Computed values

AgCa₂NSr (No. 123) by PBEsol → calculated bandgap energy 0.0 eV
AlGaGe₂Ta₈ (No. 89), +2.4% biaxial strain in the (001) plane by PBEsol (remark: without LO-TO splitting) → highest-frequency Γ mode without LO–TO splitting 436 cm⁻¹
YLu2F3Br6 (C2/m), +1% uniaxial strain along [001] by HSE06+D3(BJ) → wavenumber of the lowest-lying optical phonon at the Brillouin zone centre (negative if imaginary) 40.15 cm⁻¹
BaCs₂F₆Sr (No. 225) by r2SCAN → average volume per atom 24 Å³/atom
BiCl₆In (No. 149) by vdW-DF-cx (remark: without LO-TO splitting) → highest-frequency Γ mode without LO–TO splitting 253 cm⁻¹
Hf₅Sn₂Ti (No. 139) by PET-OMat-S (machine-learned potential) → average volume per atom 21 Å³/atom
Y4Hf3ZrAs4 (C2/m) by optB88-vdW (remark: doubtful: it includes the strain energy of another functional's geometry) → ΔHf -1.0 eV per atom
AsGaOZn (No. 29) by AK13 → conduction-band effective mass 0.16 mₑ
AgHgMg₂Zn₂ (No. 12) by HSEsol → bulk modulus B0 77 GPa
N₆NbTaZn₄ (No. 8) by PBEsol → average volume per atom 12 Å³/atom
CdMgPbSnTe₄ (No. 10) by r2SCAN → density 6.614 g/cm3, nearest-neighbor distance averaged over all atoms 3.081 angstrom, a 7.654 angstrom, lattice parameter b 4.418 angstrom, lattice parameter c 7.666 angstrom, ∠(a, c) of the conventional cell 109.5 deg
C₂F₄Lu₃Y (No. 8) by r2SCAN (remark: doubtful) → directionally averaged hole effective mass (harmonic mean) 0.930 mₑ
Al₂As₃Ga (No. 119), +2% uniaxial strain along [001], other dimensions held by optPBE-vdW → calculated bandgap energy 0.9 eV
Mo₂RuTi (No. 216), at 9 GPa by HSE06 → mean Fermi velocity ⟨vF⟩ 4.377 10⁵ m/s
Al₂BIn₃Sb₆ (No. 25) by r2SCAN → wavenumber of the lowest-lying optical phonon at the Brillouin zone centre (negative if imaginary) 37.07 cm⁻¹
F (No. 14) by r²SCAN+D3(BJ) (remark: doubtful: it relaxed to a cell whose proportions differ from the given one's by over 8%) → wavenumber of the lowest-lying optical phonon at the Brillouin zone centre (negative if imaginary) 85.34 cm⁻¹
Cl₂IRb (No. 194), on the lattice of KICl2 by HSE06 → calculated Eg^dir 3.350 eV
CHf₃N₃Zr (No. 123) by BEEF-vdW → average DOS within approximately ±0.2 eV of the Fermi level 0.291 states/eV per atom
Au₂Cs₃P₂Rb (No. 6) by PBEsol → directionally averaged hole effective mass (harmonic mean) 0.905 mₑ, modulus of rigidity (Hill average) 6.93 GPa, Young's modulus E in the Hill approximation 18.61 GPa, ν_VRH 0.342, vL (polycrystal) 2.196 km/s
Mo₃Ti (No. 71) by PBEsol → resistivity ρ at 300 K 8 μΩ-cm
HfTi₄Zr (No. 71) by r²SCAN+SOC → average DOS within approximately ±0.4 eV of the Fermi level 0.967 states/eV per atom
LiORb (No. 129) by B3PW91 → calculated bandgap energy 2.3 eV
BaNi₂O₇Si₂ (No. 139) by AM05 (remark: not the ground state) → average DOS within approximately ±0.4 eV of the Fermi level 0.347 states/eV per atom, spin polarization around the Fermi energy -9.72 %, highest spin moment of any atom 1.511 μB
HfTaNbC3 (P4mm) by r2SCAN → average volume per atom 12 Å³/atom
Mg₂Pd₃Zn (No. 123) by PBEsol → ΔHf -0.7 eV per atom
GePb₂Se₂Te (No. 156) by LDA → calculated bandgap energy 0.3 eV
CaMn₂P₂ (No. 164) by PET-OMat-S (machine-learned potential) → average volume per atom 17 Å³/atom
Al₂AuZr (No. 123) by PBEsol → ΔHf -0.6 eV per atom
BaCl₆Na₂Sn (No. 146) by r2SCAN → average volume per atom 29 Å³/atom
Br₅CaClRe (No. 1), on the lattice of CaMnBr5Cl by r2SCAN → highest spin moment of any atom 2.065 μB
CuHfS₄Y (No. 74) by PET-OMAD-S (machine-learned potential) → bulk modulus B0 78 GPa
GeRhV (No. 216), on the lattice of VCoGe by CAM-B3LYP → calculated Eg^dir 4.478 eV